DFT results

Calculations on CsBa₂PI₂ (space group P6̄m2) with GW (G0W0@LDA) yield a computed energy band gap of 2.04 eV.
With LAK, we obtain for Ta₂Se₅ (space group Cmmm) (at a pressure of 1 GPa) (remark: doubtful: the average over energy may be far from the value at the Fermi level itself, and can even change the other way) a N(E) within ~0.2 eV of E_F of 0.543 states/eV per atom.